According to r2SCAN on r2SCAN+rVV10 geometries, reacted HfCp(NMe2)3 (turned into C11H24HfN3 (with H from the slab, with no bond to the surface)) on Ru(0001) fully covered with fcc-site H (coverage 0.99 per nm²) (remark: other products may be lower) has a work function (WF) of the surface with the adsorbed species of 2.49 eV.